DFT results

1. InGaZnO4 (amorphous, quench rate = 3 K/ps), O atom (of those within 4 Å) whose 1s level changes most at an O vacancy holding one H (charge +1): HSE06 ΔSCF on r2SCAN geometries (remark: not checked against measurements; a learned potential made the glass; some sites include a lasting rearrangement of the glass) dispersion (1 s.d.) of oxygen 1s core-level shifts among 24 sites 0.48 eV